First-principles data

HISS gives a neutral missing Si atom in LaMgNi₂Si₂ [P-3m1] (24-atom cell) a DOS near EF (about ±0.4 eV) of 0.420 states/eV per atom.
TM gives the (010) surface of PbSnSSe [P21/m] (4.2 Å film) (remark: doubtful: it includes the strain energy of another functional's geometry) a surface formation energy of 0.3 J m⁻².
DFT-PBEsol predicts that Pd₃S₂Te [R32] has a DOS near EF (about ±0.4 eV) of 0.560 states/eV per atom.
SOGGA gives Sc4AlN3 [P63/mmc] (remark: doubtful: it includes the strain energy of another functional's geometry) a formation enthalpy of -1.7 eV per atom.
DFT-r2SCAN gives Se substituting for N (site 2 of 2) in Y2ScN3 [Immm] (16.7% Se) a lattice parameter along the a axis of 3.458 Å, a lattice constant b of 4.989 Å, a unit-cell parameter c of 10.48 Å, an average distance from the dopant site to its 6 nearest neighbors of 2.678 Å and a per-atom volume change ΔV/V0 of 10.74 %.
vdW-DF3-opt2 gives the (110) surface of AlNbRhRu [P4mm] (4.2 Å film) (remark: doubtful: it includes the strain energy of another functional's geometry) a surface formation energy of 2.3 J m⁻².
DFT-r2SCAN predicts that a substitutional Au impurity at the Ag site (13-fold site) in Ag₄CuIn [P4/mmm] (1 in 16) has a DOS near EF (about ±0.4 eV) of 0.286 states/eV per atom.
DFT-r2SCAN predicts that a substitutional Au impurity at the Cu site (site 5 of 5) in Cu₅Pt [Cm] (1 in 30) has a lattice parameter along the a axis of 9.601 Å, a lattice constant b of 2.703 Å, a unit-cell parameter c of 5.993 Å, an average distance from the dopant site to its 12 nearest neighbors of 2.670 Å and a per-atom volume change ΔV/V0 of 1.438 %.
DFT-r2SCAN predicts that Li substituting for Mg in MgW2O6 [Pmn21] (1 in 4) has a DOS near EF (about ±0.4 eV) of 0.296 states/eV per atom.
r2SCAN+rVV10 gives W substituting for Pt in PtSe2 [R-3m] (1 in 8) (remark: doubtful: a missing or small moment may come from starting with too little spin, or none) a substitution energy E_sub of 1.5 eV.
DFT-r2SCAN gives the (11-20) surface of BaO₆RhTe [P312] (7.8 Å film) a WF of 5.3 eV.
vdW-DF3-opt2 gives the (0001) surface of Bi2S3 [R-3c] (12.4 Å film) an ionisation energy of 5.0 eV.
HISS predicts that the (11-20) surface of LiCrSe2 [R-3m] (14.6 Å film) (remark: doubtful: it includes the strain energy of another functional's geometry) has a surface formation energy of 0.9 J m⁻².
DFT-PBEsol predicts that the (110) surface of V3CoNi2 [P4/mmm] (5.3 Å film) has a WF of 4.5 eV.
DFT-PBEsol predicts that Ir₇Rh₂ [P-31m] has a K0 of 368 GPa.
MACE-MPA-0 (machine-learned potential) predicts that CuCoS2 [R-3m] has a Voigt–Reuss–Hill shear modulus of 34.02 GPa, an E_VRH of 89.52 GPa, a stiffness matrix element C11 of 101.7 GPa, a stiffness matrix element C12 of 38.08 GPa, a stiffness matrix element C13 of 61.30 GPa and a stiffness matrix element C33 of 306.2 GPa.